Q: What does hybrid DFT (HSE06) give for an In dopant on a Cd site (In_Cd) in HgCd₂Se₂S (Cmc2₁, #36)?
A: The donor level (+/0) above Ev is 1.20 eV and the donor level (+/0) below Ec is 0.00 eV.

Task: estimate the r²SCAN+rVV10 result for Ba₄CaS₅(101̄10) (R3̄m, #166) (outermost layer Ba₄CaS₅, subsurface Ba₄CaS₅).
Answer: specific surface energy 0.47 J/m²

Task: estimate the DFT (r2SCAN) result for Ag₃P₁₁(201̄) (Cm, #8) (outermost layer 2 P, subsurface Ag, from the bulk band edges).
Answer: ionization potential 4.81 eV

Task: estimate the r²SCAN with HSE06 band edges result for a vanadium dopant on a Ta site in Sr₂TaN₃ (C2/c, #15) (remark: further charges may be stable).
Answer: number of unpaired electrons per defect of charge +4 0.00, number of unpaired electrons per defect of charge +1 1, number of unpaired electrons per defect of charge 0 0.00 and number of unpaired electrons per defect of charge -1 1

Task: estimate the DFT (r2SCAN) result for cobalt(110) (Fm3̄m, #225) (outermost layer Co, subsurface Co).
Answer: μ_loc (topmost Co atoms) 2.06 Bohr magnetons

Q: What does DFT (r2SCAN) give for the (100) surface of Ir2Si (Pnma) (ending in Ir over Ir)?
A: The electron work function is 4.81 eV.

Task: estimate the DFT (r2SCAN) result for the (001) surface of Ti2Co2Ir2GaAl (P-4m2) (ending in half a plane of TiGa over CoIr).
Answer: direction-averaged surface stress (tensile positive) 3.6 N/m

Task: estimate the r²SCAN+rVV10 with HSE06 band edges result for a Gd dopant on an Ag site (Gd_Ag) in K₃Ag₃As₂ (R3̄m, #166).
Answer: ZPL for capture of a valence-band hole (initial charge state 0) 1.14 eV, relaxation energy E_rel (hole capture, initial charge 0) 0.14 eV, luminescence band maximum for radiative capture of a hole by the defect with charge 0 1.00 eV and emission FWHM at room temperature for hole capture in charge state 0 0.20 eV

Task: estimate the r²SCAN with HSE06 band edges result for Zn₇P₁₀ (Fdd2, #43).
Answer: p-type limit of EF − EV 0.48 eV and n-type doping limit (E_CBM − EF) 0.33 eV

Q: What does hybrid DFT (HSE06) give for Sr₃MgPtO₆(011̄2) (R3̄c, #167) (outermost layer O, subsurface SrMg, from the bulk band edges)?
A: The ionization potential is 5.15 eV.

Q: What does r²SCAN+rVV10 give for KScGe₂Br₈ (P1̄, #2)?
A: The V/N is 31.0 A^3/atom.

Task: estimate the hybrid DFT (HSE06) result for Cu₂B₂SeS₃(111̄) (C2, #5) (outermost layer Se, subsurface CuB, from the bulk band edges).
Answer: E_vac − E_CBM 3.16 eV